{"compound": "BaSr2Zn2Ga2", "space_group": "R-3m", "method": "r2SCAN+rVV10", "small-sphere absorption in water over the 400–700 nm range [μm²/μm³]": 38, "small-sphere absorption in water over the 700–1350 nm range [μm²/μm³]": 6.1}
{"compound": "Ni5Zn", "space_group": "P-62m, hexagonal", "method": "r²SCAN", "small-sphere absorption in water over the 400–700 nm range [μm²/μm³]": 18, "small-sphere absorption in water over the 700–1350 nm range [μm²/μm³]": 3.7}
{"compound": "Hf2Ni2Pd2InAl", "space_group": "P-4m2, tetragonal", "method": "r²SCAN", "small-sphere absorption in water over the 400–700 nm range [μm²/μm³]": 17, "small-sphere absorption in water over the 700–1350 nm range [μm²/μm³]": 7.9}
{"compound": "CaGaSb", "space_group": "Cmcm, orthorhombic", "method": "r2SCAN+rVV10", "small-sphere absorption in water over the 400–700 nm range [μm²/μm³]": 7.4, "small-sphere absorption in water over the 700–1350 nm range [μm²/μm³]": 2.1}